When Ag2BiGaTe4 in I-4, #82 is calculated with PBEsol, the E_form is -0.09 eV/atom.

We ran LDA on Y4HfZrN6 in C2/m, #12 (biaxially strained by -1.2% in the (001) plane) and found that its N(E) within ~0.4 eV of EF is 0.190 states/eV per atom.